Y2Mn2Cu15 (R-3m) / r²SCAN / states at the Fermi level per eV per atom of its element (Y 4d) 0.92 / states at the Fermi level per eV per atom of its element (Mn 3d) 0.47 / states at the Fermi level per eV per atom of its element (Cu 3d) 0.11
Na2UPuBr8 (No. 10) / r²SCAN+U shifted to the HSE06 gap / refractive index at 589 nm (along b) 1.72 / refractive index at 589 nm (at 39° from a) 1.76 / refractive index at 589 nm (at 42° from c) 1.84
Y6NiPt (No. 26) / r²SCAN / nearest neighbours (Y–Ni) 2.73 Å / nearest neighbours (Y–Pt) 2.77 Å
C10H18O6Zn (No. 14) / r²SCAN+rVV10 shifted to the HSE06 gap / refractive index at long wavelengths 1.67 / electronic permittivity 2.79 / refractive index at 589 nm 1.71 / birefringence at long wavelengths 0.044 / birefringence at 589 nm 0.063 / Abbe number 24
Rb8Co3O8 (No. 12) / r²SCAN+U / net magnetic moment 0.58 μB per atom
calcium fluoride (No. 136) / r²SCAN / mean Bader charge (Ca) 1.69 e / mean Bader charge (F) -0.84 e
Mn2InPaO6 (No. 146) / r²SCAN+U / energy above hull 48 meV/atom / density 7.01 g/cm³ / formation energy with spin-orbit coupling -2.646 eV/atom
potassium heptafluoroprotactinate(V) (No. 15) / r²SCAN / nearest neighbours (Pa–F) 2.16 Å / nearest neighbours (K–F) 2.64 Å
Na4(O2)F5 (C2/m) / r²SCAN / hole mass (along a) 4.7 m_e / hole mass (along b) 7.0 m_e
Yb2Co3O8 (C2) / HSE06 / calculated least direct gap 2.52 eV
K2Zn(SeO4)2·6H2O (No. 14) / r²SCAN / electron density of states mass 0.60 m_e / effective density of conduction states at 300 K 1.2e+19 per cm³ / distance to the next conduction band 0.62 eV / hole mass 8.9 m_e / hole density of states mass 6.9 m_e / effective density of valence states at 300 K 4.6e+20 per cm³
C4H6CuN8 (No. 14) / r²SCAN+rVV10 / mean Bader basin volume (Cu) 9.8 Å³ / mean Bader basin volume (C) 7.2 Å³ / mean Bader basin volume (N) 17.8 Å³ / mean Bader basin volume (H) 3.3 Å³
YPdGe2 (No. 63) / r²SCAN / nearest neighbours (Pd–Ge) 2.41 Å / nearest neighbours (Y–Ge) 3.15 Å
CaSn3(P2O7)2 (No. 14) / r²SCAN / mean Bader basin volume (Ca) 12.8 Å³ / mean Bader basin volume (Sn) 21.6 Å³ / mean Bader basin volume (P) 2.9 Å³ / mean Bader basin volume (O) 15.9 Å³
In2CrTeO8 (Cmmm) / r²SCAN / volume 11.7 Å³ per atom
K3NaFeCl6 (No. 15) / r²SCAN+U+rVV10 (remark: elastically unstable) / elastic constant (C11) 43.2 GPa / elastic constant (C12) 15.7 GPa / elastic constant (C13) 15.9 GPa / elastic constant (C22) 39.6 GPa / elastic constant (C23) 13.9 GPa / elastic constant (C33) 42.5 GPa